amorphous SiO2 surface with an OH density of 4.1 nm⁻², reaction O-SiH2(NEt2)* → O-SiH2(NHEt)* + CH2=CH2 (alkene elimination; following O-H* + SiH2(NEt2)2 → O-SiH2(NEt2)* + HNEt2; the grafted Si is bonded to one O of the surface), 1.45 nm² surface cell; transition-state theory on HSE06-D3(BJ)//r²SCAN+rVV10 (remark: not checked against measurements; one patch of a glass that a learned potential made); log10 of the rate constant of crossing the barrier in s⁻¹ (100 °C) -14.0; log10 of the rate constant of crossing the barrier in s⁻¹ (200 °C) -8.3; log10 of the rate constant of crossing the barrier in s⁻¹ (300 °C) -4.5; log10 of the rate constant of crossing the barrier in s⁻¹ (400 °C) -1.9
Si(111) surface with each topmost Si atom bonded to one H atom, etch step (*Si)GeH2F + HF(g) + H2O(g) → *SiH + GeH2F2(g) + H2O(g) (HF breaking the last Ge-Si back bond, with H2O as the proton's relay), 1.15 nm² surface cell; transition-state theory on HSE06-D3(BJ)//r²SCAN+rVV10 with a CCSD(T) cluster correction (remark: r2SCAN+rVV10 missed its lab check on barriers); log10 of the rate constant of crossing the barrier in s⁻¹ (from the adsorbed state, 25 °C) -27.9; log10 of the rate constant of crossing the barrier in s⁻¹ (from the adsorbed state, 250 °C) -11.5; log10 of the rate constant of crossing the barrier in s⁻¹ (from the adsorbed state, 600 °C) -2.8
otherwise adsorbate-free Si(111)-2×2 with adatoms, reaction Br* + H* → HBr(g) (recombinative desorption) at an adatom and the nearest rest atom (Si-Br and Ge-H), 1.54 nm² surface cell; transition-state theory on r²SCAN+rVV10 (remark: this method missed its lab check on barriers; the products lie above the transition state; the saddle may be that of another motion); log10 of the rate constant of crossing the barrier in s⁻¹ (400 °C) -0.4; log10 of the rate constant of crossing the barrier in s⁻¹ (600 °C) 2.8; log10 of the rate constant of crossing the barrier in s⁻¹ (800 °C) 4.8; log10 of the rate constant of crossing the barrier in s⁻¹ (1000 °C) 6.1